{"formula": "monoclinic Mg2PaN3", "sg": "C2/m, #12", "xc": "HSE", "calculated minimum direct energy gap [eV]": 3.31, "calculated band-gap energy (incl. SOC) [eV]": 3.01}
{"formula": "monoclinic NaTeO3", "sg": "P21/c, #14", "xc": "r2SCAN+rVV10", "bulk modulus B [GPa]": 125}
{"formula": "orthorhombic NiPtGeSi", "sg": "Pmn21, #31", "case": "slab: large", "xc": "r²SCAN", "r²SCAN relative adsorption energy ΔΔE_ads(H2O − NH3) [eV]": 0.46}
{"formula": "rhombohedral Ca3MoO6", "sg": "R-3, #148", "xc": "r²SCAN", "theoretical density [g/cc]": 3.76, "energy above the lowest-energy combination of other phases [meV per atom]": -4, "cohesive energy E_c [eV/atom]": 5.83}
{"formula": "monoclinic Ta6S", "xc": "r²SCAN", "bulk modulus B [GPa]": 205}
{"formula": "tetragonal Tl2Ag2HfTe4", "sg": "P42/mcm, #132", "xc": "r2SCAN+rVV10", "G [GPa]": 6, "Young's modulus (Y) [GPa]": 16}
{"formula": "hexagonal CaWN2 (10-12)", "sg": "P-6m2, #187", "xc": "r²SCAN", "surface energy per unit area [J/m^2]": 2.06}
{"formula": "tetragonal scheelite BiVO4", "sg": "I41/a", "case": "(101) surface", "xc": "r²SCAN", "VBM depth below vacuum [eV]": 6.29}
{"formula": "monoclinic CaBAsO5", "sg": "P21/c, #14", "xc": "r²SCAN", "G [GPa]": 56, "Young's modulus (Y) [GPa]": 142}
{"formula": "La2TbAu2As4", "sg": "C2/m", "xc": "DFT-LDA", "formation energy [eV/atom]": -1.03}
{"formula": "monoclinic gadolinium pyrosilicate", "sg": "P21/c, #14", "xc": "r2SCAN+U, at the excited state's structure", "depth of the Ce³⁺ 5d level below the conduction band minimum [eV]": 0.97}
{"formula": "MgCd3Se4", "sg": "P-43m", "case": "(100) surface", "xc": "r2SCAN+rVV10", "surface energy per unit area [J/m^2]": 0.60}
{"formula": "BeSiB2As4", "sg": "I-4", "xc": "r2SCAN+rVV10", "theoretical density [g/cc]": 4.63, "energy above the lowest-energy combination of other phases [meV per atom]": 70, "cohesive energy E_c [eV/atom]": 4.33}
{"formula": "Gd3As5O12", "sg": "I-43m", "xc": "r²SCAN", "theoretical density [g/cc]": 5.76, "energy above the lowest-energy combination of other phases [meV per atom]": 49, "cohesive energy E_c [eV/atom]": 5.29}
{"formula": "monoclinic RbAl6Si2F27", "sg": "C2, #5", "xc": "HSE", "calculated minimum direct energy gap [eV]": 9.42}
{"formula": "rhombohedral NiMnAl2O6", "sg": "R3, #146", "xc": "r2SCAN+U", "maximum atomic magnetic moment μ_max [Bohr magnetons]": 2.62, "E(lowest non-FM order) − E(FM) [meV per magnetic atom]": -48}
{"formula": "monoclinic CdAl3SiP5", "sg": "P21, #4", "xc": "r²SCAN", "formation energy [eV/atom]": -0.55}
{"formula": "Rh6GeAs3", "sg": "P-6m2", "xc": "GGA-PBEsol", "bulk modulus B [GPa]": 189}
{"formula": "orthorhombic tricobalt boride (1 2 1)", "sg": "Pnma, #62", "xc": "r²SCAN", "surface energy per unit area [J/m^2]": 2.64}
{"formula": "rhombohedral molybdenum disulfide", "case": "neutral S-site vacancy", "xc": "r2SCAN+rVV10", "total magnetic moment difference (cell with one vacancy minus perfect cell) [Bohr magnetons]": 0.00}
{"formula": "tetragonal MgMo5Zn4Ga10 (1 3 0)", "sg": "I4/m, #87", "xc": "r²SCAN", "surface energy per unit area [J/m^2]": 1.81}
{"formula": "SmFeC2", "sg": "Amm2", "xc": "r²SCAN", "theoretical density [g/cc]": 7.30, "energy above the lowest-energy combination of other phases [meV per atom]": 5, "DOS(E_F) [per eV per atom]": 0.02}
{"formula": "orthorhombic BiCu2SbS4", "sg": "Pmn21, #31", "case": "wavelength: 1550", "xc": "HSE06 with independent particles", "α_HSE06(1550 nm) [per μm]": 0, "independent-particle optical dielectric constant from the HSE06 band structure": 10.14}
{"formula": "Li2MgSnSe4", "sg": "I-42m", "xc": "HSE", "calculated energy band gap [eV]": 2.52, "expt.": "Li2MgSnSe4 (orthorhombic): band gap 2.62 eV"}